Task: estimate the DFT-PBE result for a Co₂PBr(11-20) slab (P-6m2) (6.5 Å thick layer).
Answer: work function Φ 5.18 eV

Task: estimate the optB86b-vdW result for the (100) surface of orthorhombic PtSi (Pnma) (11.2 Å film) (remark: doubtful: it includes the strain energy of another functional's geometry).
Answer: specific surface energy 1.77 J m⁻²

Task: estimate the DFT-PBE result for PtPdSi₂ (Pmn2₁) ((001) biaxial strain ε_∥ = +1.6%, ordered-cell indexing).
Answer: electronic DOS in a window of about ±0.4 eV centered on the Fermi energy 0.257 states/eV per atom

Q: What does MACE-MPA-0 (machine-learned potential) give for Al₂In₂Sb₃As (Cmm2)?
A: The V/N is 31.1 A^3/atom.

Task: estimate the PET-OMAD-S+D3(BJ) (machine-learned potential) result for a quartz-type germanium(IV) oxide(0001) slab (9.4 Å thick layer).
Answer: specific surface energy 1.24 J m⁻²

Q: What does revPBE+D3 give for a neutral Al vacancy (next to 1 N and 3 O) in Al₃NO₃ (R-3m) (vs. pure elements, 28 atoms/cell) (remark: doubtful: it includes the strain energy of another functional's geometry)?
A: The energy of formation is 10.34 eV.

Q: What does PW91 give for the (100) surface of CaCoNiP2 (I-4m2) (7.7 Å film)?
A: The net magnetic moment μ is 0.00 Bohr magnetons per atom.

Q: What does PET-OMAD-S (machine-learned potential) give for Pb₃S₂Se (I4/mmm)?
A: The elastic constant C44 is 11.13 GPa, the Poisson's ratio from the Hill-averaged bulk and shear moduli is 0.299, the aggregate compressional wave velocity V_P is 3.236 km s⁻¹, the v_t (polycrystal) is 1.733 km s⁻¹ and the Debye temperature derived from elastic moduli is 193.0 K.